Calculated properties

Formula & Space group & System & Functional & Remark & Result & measured \\
\hline
Ba2Ca6ZnAg3 & I4mm & - & r2SCAN & - & heat of formation -0.16 eV/atom & - \\
PbTe & P63/mmc & +2.4% biaxial strain in the (11-20) plane, other dimensions held & LC-ωPBE+SOC & - & calculated electronic band gap 3.24 eV & unstrained PbTe (rock-salt, Fm-3m): band gap = 0.3 eV \\
Nb₃Si₂ & #127 & - & r²SCAN+D3(BJ) & - & average DOS within approximately ±0.4 eV of the Fermi level 0.533 states/eV per atom & - \\
NiAu₂Zn & #225 & - & HSE06 & without LO-TO splitting & maximum zone-center phonon frequency (no LO-TO splitting) 180 cm-1 & - \\
ScSbS₂ & #15 & - & HSE06 & - & average DOS within approximately ±0.2 eV of the Fermi level 0.151 states/eV per atom & - \\
Mn3Pt & Pm-3m & - & PBEsol & - & V/N 11.6 Å^3/atom & - \\
C15 RbBi₂ & - & in the CsBi₂ lattice & PBEsol & doubtful & average DOS within approximately ±0.2 eV of the Fermi level 0.677 states/eV per atom & - \\
ZnPbP₂ & #122 & - & PBEsol & - & C44 44.90 GPa; isotropic Poisson ratio (VRH) 0.277; polycrystalline longitudinal sound velocity 4.301 km s⁻¹; isotropic aggregate VS 2.389 km s⁻¹; Debye temperature ΘD from the average sound velocity 276.7 K & - \\
CsRb₅Au₂Br₄ & #12 & (001) plane strained biaxially by -1% & r2SCAN & - & static k value 5.2 & - \\
Pb₂CdTeO₆ & #225 & - & r2SCAN & doubtful & directionally averaged hole effective mass (harmonic mean) 1.723 m_0 & - \\
RbLiZnO₂ & #119 & - & HSE06 & - & calculated minimum direct energy gap 4.008 eV & - \\
HfTi2Al4 & I4/mmm & - & PBEsol & - & lowest zone-center optical phonon frequency (negative if imaginary) 99.46 cm-1; phonon-limited basal-plane resistivity at 300 K 42.55 μΩ cm; e-ph resistivity at 300 K (I ∥ c) 20.86 μΩ cm; λep 0.381; electron mean free path λ (300 K) 4.409 nm & - \\
AgAlSiTeSe3 & P1 & - & LDA & - & heat of formation -0.42 eV/atom & - \\
CsGeO₆I & #149 & - & PBEsol+D3(BJ) & - & shear modulus (VRH average) 28.92 GPa; isotropic Young's modulus in the Voigt–Reuss–Hill (VRH) scheme 75.01 GPa; C11 165.2 GPa; C12 74.06 GPa; C13 21.59 GPa & - \\
half-Heusler MgPtSb & F-43m & - & r2SCAN & - & unit-cell edge length a 6.288 Å; crystal density 9.113 g/cc; average nearest-neighbor distance 2.723 Å; average nearest-neighbor distance around Mg (CN = 4) 2.723 Å & a = 6.263 Å (filled zincblende type) \\
ScAgCd₂ & #225 & (111) plane strained biaxially by -0.8% & PBEsol & - & V/N 18.8 Å^3/atom & - \\